[r2SCAN+rVV10] Mo2S8WZr (P3m1, no. 156), iron incorporated on the molybdenum sublattice (site 2 of 2), 1 in 8: D(E) averaged from about 0.4 eV below to about 0.4 eV above EF = 0.197 states/eV per atom, spin polarization around the Fermi energy = 31.65 %, M_tot per cell = 2.126 μB, largest atomic spin magnetic moment = 2.681 μB
[DFT-PBEsol] HfFe4Pd (F-43m), neutral Hf vacancy, 24-atom cell: D(E) averaged from about 0.4 eV below to about 0.4 eV above EF = 1.044 states/eV per atom, spin polarization around the Fermi energy = -19.21 %, M_tot per cell = 32.66 μB, largest atomic spin magnetic moment = 2.063 μB
[rVV10] Mo2NbReS8 (Pmm2, no. 25), neutral molybdenum interstitial, 24-atom cell (remark: doubtful: the cells may differ in a second way, such as a distortion that only some of them made, so their differences needn't come from the stated change): D(E) averaged from about 0.4 eV below to about 0.4 eV above EF = 0.387 states/eV per atom
[DFT-PBEsol] Mg2Au4Sn (C2/m): D(E) averaged from about 0.4 eV below to about 0.4 eV above EF = 0.300 states/eV per atom
[DFT (LDA)] Cu5Sc (F-43m, no. 216), magnesium incorporated on the scandium sublattice, 25% Mg: D(E) averaged from about 0.4 eV below to about 0.4 eV above EF = 0.477 states/eV per atom
[DFT-PBEsol] CoNi3Zr4 (Pmm2, no. 25), yttrium incorporated on the zirconium sublattice (next to 4 Co and 3 Ni), 1 in 16: D(E) averaged from about 0.4 eV below to about 0.4 eV above EF = 0.812 states/eV per atom
[hybrid DFT (HSE06)] Au2Bi2InSb (Cm, no. 8): D(E) averaged from about 0.4 eV below to about 0.4 eV above EF = 0.347 states/eV per atom
[SCAN+rVV10] N2Ti4Zn (Cmcm, no. 63), neutral titanium-on-zinc antisite defect, 42-atom cell: D(E) averaged from about 0.4 eV below to about 0.4 eV above EF = 0.482 states/eV per atom
[DFT (LDA)] TaPd2 (Immm), Pb substituting for Ta, 1 in 9: D(E) averaged from about 0.4 eV below to about 0.4 eV above EF = 0.605 states/eV per atom
[DFT (r2SCAN)] Al2In2N3Sb (Pm, no. 6): D(E) averaged from about 0.4 eV below to about 0.4 eV above EF = 0.130 states/eV per atom
[DFT (r2SCAN)] GaIr4TiZn2 (P4/mmm, no. 123), zirconium incorporated on the titanium sublattice, 1 in 4: D(E) averaged from about 0.4 eV below to about 0.4 eV above EF = 0.192 states/eV per atom
[DFT-PBEsol] RhPtGe (F-43m), Ni substituting for Rh, 1 in 8: D(E) averaged from about 0.4 eV below to about 0.4 eV above EF = 0.327 states/eV per atom
[r2SCAN+rVV10] CaIn4MgNi2 (Amm2, no. 38): D(E) averaged from about 0.4 eV below to about 0.4 eV above EF = 0.406 states/eV per atom
[DFT (r2SCAN)] AlHfPd5 (P4/mmm, no. 123), cadmium incorporated on the palladium sublattice (12-fold site), 1 in 20: D(E) averaged from about 0.4 eV below to about 0.4 eV above EF = 0.136 states/eV per atom
[BLYP] Ni2In-type CoGeMn, zinc incorporated on the manganese sublattice, 1 in 12: D(E) averaged from about 0.4 eV below to about 0.4 eV above EF = 0.823 states/eV per atom, spin polarization around the Fermi energy = -19.07 %, M_tot per cell = 34.97 μB, largest atomic spin magnetic moment = 2.925 μB
[DFT (r2SCAN)] AuCu6Pt (P4/mmm, no. 123), iron incorporated on the platinum sublattice, 1 in 4 (remark: doubtful: the run may have ended in a false, metastable or unconverged electronic or spin state): D(E) averaged from about 0.4 eV below to about 0.4 eV above EF = 0.329 states/eV per atom, spin polarization around the Fermi energy = -23.85 %
[hybrid DFT (HSE06)] InIr2Sc (P4/mmm, no. 123): D(E) averaged from about 0.4 eV below to about 0.4 eV above EF = 0.159 states/eV per atom
[DFT (LDA)] CoIrZr2 (P4/mmm, no. 123) (remark: not the ground state): D(E) averaged from about 0.4 eV below to about 0.4 eV above EF = 1.023 states/eV per atom, spin polarization around the Fermi energy = -5.36 %, largest atomic spin magnetic moment = 0.705 μB
[DFT-PBEsol] Au2Ti (I4/mmm, no. 139), germanium incorporated on the gold sublattice, 1 in 18: D(E) averaged from about 0.4 eV below to about 0.4 eV above EF = 0.736 states/eV per atom, spin polarization around the Fermi energy = 13.96 %, M_tot per cell = 3.14 μB, largest atomic spin magnetic moment = 0.574 μB
[DFT-PBEsol] Nb3W5 (Im-3m, no. 229), neutral missing niobium atom, 32-atom cell: D(E) averaged from about 0.4 eV below to about 0.4 eV above EF = 0.644 states/eV per atom
[r2SCAN+SOC] HfCo2B2 (I4/mmm), F substituting for B, 1 in 10: D(E) averaged from about 0.4 eV below to about 0.4 eV above EF = 0.532 states/eV per atom
[SOGGA] Pd4Yb3 (R-3, no. 148): D(E) averaged from about 0.4 eV below to about 0.4 eV above EF = 0.368 states/eV per atom
[r2SCAN+SOC] L12 TaRh3 (Pm-3m), Al substituting for Rh, 16.7% Al: D(E) averaged from about 0.4 eV below to about 0.4 eV above EF = 0.494 states/eV per atom
[r2SCAN+SOC] CaGa4Ir (Pmma, no. 51): D(E) averaged from about 0.4 eV below to about 0.4 eV above EF = 0.237 states/eV per atom
[mTASK] Ag5InZn (P4/mmm, no. 123), neutral missing silver atom (11-fold site), 28-atom cell: D(E) averaged from about 0.4 eV below to about 0.4 eV above EF = 0.299 states/eV per atom
[DFT-PBEsol] CSnTi3 (Pm-3m, no. 221): D(E) averaged from about 0.4 eV below to about 0.4 eV above EF = 1.123 states/eV per atom, G_Hill = 43.06 GPa, Hill Young's modulus EH = 118.7 GPa, second-order elastic constant C11 = 218.1 GPa, second-order elastic constant C12 = 134.2 GPa, second-order elastic constant C44 = 43.82 GPa
[r2SCAN-L] NbS10W4 (Cm, no. 8): D(E) averaged from about 0.4 eV below to about 0.4 eV above EF = 0.242 states/eV per atom
[HSE12s] ClRe3S11Ta3 (P1, no. 1), middle pair: D(E) averaged from about 0.4 eV below to about 0.4 eV above EF = 0.157 states/eV per atom
[DFT-PBEsol] CoPt3 (P-6m2, no. 187), iron incorporated on the cobalt sublattice, 1 in 9: D(E) averaged from about 0.4 eV below to about 0.4 eV above EF = 1.109 states/eV per atom, spin polarization around the Fermi energy = -37.46 %, M_tot per cell = 27.46 μB, largest atomic spin magnetic moment = 3.115 μB
[HSEsol] FeNb6Sn2 (P31m, no. 157), neutral missing niobium atom (13-fold site), 27-atom cell: D(E) averaged from about 0.4 eV below to about 0.4 eV above EF = 0.524 states/eV per atom
[r2SCAN+rVV10] Co3Si (P6_3/mmc, no. 194), vanadium incorporated on the silicon sublattice, 1 in 6: D(E) averaged from about 0.4 eV below to about 0.4 eV above EF = 1.039 states/eV per atom
[DFT (LDA)] Cu2C3S3 (P-1), Rh substituting for S (site 1 of 3), 1 in 12: D(E) averaged from about 0.4 eV below to about 0.4 eV above EF = 0.300 states/eV per atom